DFT results

| Crystal | Space group | Case | Theory | Result |
|---|---|---|---|---|
| ordered GeS0.25Se0.75 | P4/mmm, #123 | - | PET-OMAD-S (machine-learned potential) | VRH shear modulus G 31.59 GPa; E_Hill 81.36 GPa; elastic modulus C11 105.9 GPa; elastic modulus C12 71.28 GPa; elastic modulus C13 13.64 GPa; elastic modulus C33 166.7 GPa |
| Cr6InSi | Pm-3 | +2% biaxial strain in the (001) plane | PET-OMat-S (machine-learned potential) | energy difference ΔE with respect to the unstrained lattice 9.638 meV atom⁻¹; average in-plane stress (σxx + σyy)/2 (tensile > 0) 5.866 GPa |